First-principles data

Compound  Space group  System  Method  CBM depth below vacuum [eV]
monoclinic ordered Hg₀.₄Zn₀.₆S₀.₈Se₀.₂  #8  (010) face, 5.9 Å thick layer  GGA-PBEsol  4.2